DFT results

MACE-MPA-0 (machine-learned potential) predicts that tetragonal Y₅PtAu₄ (#123) (remark: without LO-TO splitting) has a top zone-centre optical mode of 154 cm⁻¹.
HSE12s predicts that a (1 0 0)-oriented surface of tetragonal V₇Sn (#139) (slab thickness = 10.6 Å) (remark: doubtful: it includes the strain energy of another functional's geometry) has an E_surf of 2.49 J m⁻².
PBEsol predicts that a neutral Ar interstitial in Rh2CoAl4 (P4/mmm) (28-atom cell) has a density of states within about 0.4 eV of the Fermi energy of 0.384 states/eV per atom.
HSE06+D3(BJ) gives a neutral S vacancy (site 7 of 10) in TiSn3NbS10 (P3m1) (45-atom cell, from the pure elements) (remark: doubtful: it includes the strain energy of another functional's geometry) an E_form of 1.98 eV.